First-principles data

## Mn3Ir in P63/mmc, (10-10) surface, 8.8 Å film
DFT-PBEsol results
remark: doubtful
surface energy: 3.16 J/m²

## gallium mononitride (GaN), (11-20)-oriented surface, 8.0 Å slab
WC results
remark: doubtful: it includes the strain energy of another functional's geometry
surface energy: 1.94 J/m²

## (110) orthorhombic IrCo2Ni surface in Pmmm, 6.3 Å slab
revPBE results
remark: not the ground state; doubtful: it includes the strain energy of another functional's geometry
surface energy: 1.83 J/m²

## (001) C54 titanium disilicide surface, 4.3 Å slab
DFT (LDA) results
remark: doubtful: it includes the strain energy of another functional's geometry
surface energy: 2.14 J/m²

## (010) orthorhombic WRuO4 surface in Cmmm, 13.7 Å slab
PET-OMAD-S (machine-learned potential) results
surface energy: 1.22 J/m²

## (10-10) rhombohedral LiCd surface in R-3m, 3.5 Å slab
DFT-PBEsol results
surface energy: 0.66 J/m²

## ZrRuN2 in R-3m, (11-20) surface, 5.0 Å film
DFT-PBE results
surface energy: 2.82 J/m²

## (010) monoclinic TiSiN2O surface in Cc, 5.8 Å slab
DFT-PBEsol results
surface energy: 1.59 J/m²

## (001) monoclinic ordered NiGe0.5Si0.5 surface in P2_1, 4.6 Å slab
PET-OMat-S (machine-learned potential) results
surface energy: 0.65 J/m²

## (0001) hexagonal Sc3Al surface in P6_3/mmc, 9.9 Å slab
DFT-PBEsol results
surface energy: 1.42 J/m²

## (010) orthorhombic YSc2N3 surface in Immm, 9.3 Å slab
DFT-PBE results
remark: doubtful: it includes the strain energy of another functional's geometry
surface energy: 1.00 J/m²

## (110) B2 MgAu surface in Pm-3m, 6.9 Å slab
DFT-PBE results
remark: doubtful: it includes the strain energy of another functional's geometry
surface energy: 0.77 J/m²

## InGa3As2Sb2 in P3m1, (11-20) surface, 4.3 Å film
DFT-PBE results
surface energy: 0.27 J/m²

## (110) B2 CoFe surface, 5.9 Å slab
DFT-PBE results
remark: doubtful: it includes the strain energy of another functional's geometry
surface energy: 2.29 J/m²

## (101) tetragonal CuBi2 surface in I4/mcm, 8.8 Å slab
DFT-PBEsol results
surface energy: 0.41 J/m²

## (110) tetragonal MoGeSi surface in I4mm, 6.9 Å slab
DFT-PBEsol results
surface energy: 2.17 J/m²